Computed values

PBEsol (partly with r²SCAN force constants) + T-matrix and Boltzmann transport run on 3C-carborundum (space group #216), Si-site Mo, +2 charge state, 1 × 10²⁰ defects per cm³, excluding phonon scattering by free carriers (remark: the same calculation in r2SCAN missed its lab check on dopants that give free carriers; may not be converged in the phonon mesh; from a small supercell, whose images affect the defect strongly) finished: κL (300 K, defect mass perturbation only) = 213 W/m-K